CoPtAsO₆ (P312), temperature: 300 | Boltzmann equation in the hybrid HSE06 | average κL at 300 K (HSE06, BTE): 34.59 W/m-K | phonon thermal conductivity κph in the direction where it is lowest, from the Boltzmann equation with HSE06 at 300 K: 32.75 W/m-K | ratio of largest to smallest principal lattice thermal conductivity at 300 K from the phonon Boltzmann equation at the HSE06 level: 1.08 | phonon ⟨Γ/ω⟩ at 300 K (HSE06, BTE): 0.73 % | relative coherence contribution to the lattice thermal conductivity at 300 K (BTE, HSE06): 0.66 %
Ag₂BeSnTe₄ (I4̄2m) | Boltzmann equation in r²SCAN (remark: without scattering by electrons) | κL anisotropy (max/min) at 300 K from the r²SCAN phonon BTE: 1.38 | lattice contribution to the thermal conductivity along the least conducting axis at 300 K, calculated by solving the BTE with the r²SCAN functional: 1.73 W/m-K | isotropic average of the lattice thermal conductivity tensor at 300 K (Boltzmann transport, r2SCAN meta-GGA): 2.16 W/m-K